Simulation summary

| compound | symmetry | method | V/N [Å³/atom] |
|---|---|---|---|
| NaAgAl2S2Te2 | C2 | PET-OMAD-S (machine-learned potential) | 25.6 |